Computed values

| Crystal | System | Functional | Remark | net Bader charge of the oxygen atom in the ground state [e] | Atoms-in-molecules (AIM) charge on O with the core vacancy present and its charge counted [e] | Initial-state ΔBE(O 1s) range across like atoms (max − min) [eV] |
|---|---|---|---|---|---|---|
| hydroxylated (001) face of monoclinic-phase HfO2 bearing 7.6 bridging OH groups per square nanometer | surface O atom (bonded to 2 Hf, and to Ta of the adsorbate; 0.6 Å below the adsorbate-free surface's top heavy atom; one of 2 alike) beside the adsorbed product of the step O-H* + Ta(NtBu)(NEt2)3 → O-Ta(NtBu)(NEt2)2* + HNEt2, coverage 0.95 per nm² | r²SCAN on r²SCAN+rVV10 geometries | the product may have lower forms | -1.32 | -0.80 | 0.14 |